DFT results

| compound | space group | method | reflectivity at 450 nm [%] | reflectivity at 550 nm [%] | reflectivity at 633 nm [%] | reflectivity at 650 nm [%] |
|---|---|---|---|---|---|---|
| Hf₂Ni₂Cu₂InAl | P4̄m2, No. 115 | r2SCAN | 38 | 39 | 48 | 49 |
| Hf₂MnFe | P4/mmm, No. 123 | r2SCAN | 43 | 38 | 38 | 39 |
| Ca₂RuZn₆ | P3̄m1, No. 164 | r2SCAN | 65 | 64 | 65 | 65 |
| Y₃Pt₂Sn₃ | Cmcm, No. 63 | r2SCAN | 45 | 45 | 48 | 48 |
| Ca₂P | I4/mmm, No. 139 | r2SCAN+rVV10 | 30 | 24 | 26 | 27 |
| La3Ag2Al4 | C2/m | r2SCAN | 56 | 56 | 58 | 58 |
| Ca2Ir2ZnGa3 | Cm | r2SCAN | 49 | 56 | 62 | 62 |
| SrLa₂Pd₄As₄ | Pmmm, No. 47 | r2SCAN | 43 | 41 | 42 | 42 |
| Ca₂PdSi₃ | Fmmm, No. 69 | r2SCAN | 38 | 40 | 40 | 40 |
| YSc₄Pt₅ | P4/mmm, No. 123 | r2SCAN | 26 | 53 | 60 | 62 |
| LaPd₄Sb₂ | P4₂/mnm, No. 136 | r2SCAN | 47 | 50 | 53 | 54 |
| Sc5SnS4 | I4/m | r2SCAN | 39 | 40 | 36 | 35 |
| LiBaPt₂Sn₂ | P3̄m1, No. 164 | r2SCAN | 42 | 59 | 59 | 57 |
| La2Ta2O5Se2 | I4/mmm | r2SCAN | 14 | 11 | 8 | 7 |
| Hf4PtAl | I422 | r2SCAN | 49 | 57 | 62 | 62 |
| Pd5SiSb | P4/mmm | r2SCAN | 52 | 52 | 59 | 60 |
| Zr₂TiInC | P4/mmm, No. 123 | r2SCAN | 54 | 50 | 47 | 46 |
| LaCoPdAs₂ | P4/nmm, No. 129 | r2SCAN | 41 | 40 | 41 | 42 |
| La₃Sn | I4/mmm, No. 139 | r2SCAN | 57 | 59 | 59 | 61 |
| Li2Pd3Ge | P-3m1 | r2SCAN | 49 | 55 | 63 | 64 |
| V4Ru5Cu | P4/mmm | r2SCAN | 65 | 64 | 63 | 63 |
| ordered Mn₃Ge₀.₅Si₀.₅ | P4/mmm, No. 123 | r2SCAN | 52 | 57 | 56 | 56 |
| CaIrGa | Pnma, No. 62 | r2SCAN | 54 | 61 | 56 | 56 |
| Sc₂CoNiAl₄ | Amm2, No. 38 | r2SCAN | 53 | 54 | 55 | 55 |
| Nb₃Mo | P4/mmm, No. 123 | r2SCAN | 60 | 58 | 58 | 58 |
| Sc₃Ni₂Ag₃ | P6̄2m, No. 189 | r2SCAN | 46 | 52 | 57 | 59 |
| Mn₃Fe | Immm, No. 71 | r2SCAN | 56 | 63 | 63 | 63 |
| YCo3Sn2 | P6/mmm | r2SCAN | 46 | 48 | 49 | 50 |
| Hf₅CuPb₃ | P6₃/mcm, No. 193 | r2SCAN | 47 | 49 | 47 | 47 |
| Mg2CuZn3 | P63/mmc | r2SCAN | 74 | 75 | 74 | 75 |
| LaRhGe₂ | Cmcm, No. 63 | r2SCAN | 41 | 46 | 47 | 48 |
| CrN | F-43m | r2SCAN | 59 | 52 | 56 | 59 |